{"formula": "orthorhombic Pd-Ag compound Pd3Ag4", "sg": "Immm, orthorhombic", "case": "(010) face, 7.9 Å film", "xc": "DFT (PBEsol)", "remark": "doubtful", "WF [eV]": 4.8}
{"formula": "U4Sb4BiAs3", "sg": "I-42m", "xc": "DFT (PBEsol)", "volume per atom [A^3/atom]": 24}